First-principles data

[optB86b-vdW] Bi₂Sb₂Se₃ (R3̄m): ΔEf = -0.27 eV per atom